{"compound": "Al1 As2 Ga2 Sb1", "space_group": "Cm", "system": "under uniaxial strain of -2.25% in the [001] direction", "method": "PET-OMAD-S+D3(BJ) (machine-learned potential)", "strain-induced change in total energy [meV per atom]": 2.226, "uniaxial normal stress (compression negative) [GPa]": -1.293}